Calculated properties

gas-phase ion-pair formation e⁻ + As(NH2)(OtBu)2 → As(OtBu)2⁺ + NH2⁻ + e⁻ by B2GP-PLYP-D3(BJ)//ωB97X-D3(BJ) (remark: not checked against measurements) → thermochemical threshold energy at 0 K 8.66 eV
diamond cubic Si (space group Fd-3m), Zn on Si's site next to interstitial F, net spin 2 μB at charge +1 and 1 μB at charge 0 by HSE06 (remark: the spin is unsure; such energies were too low in their lab check) → vertical emission energy if radiative (electron capture at charge +1) 0.90 eV, vertical photoionization energy (hole release from charge +1) 0.24 eV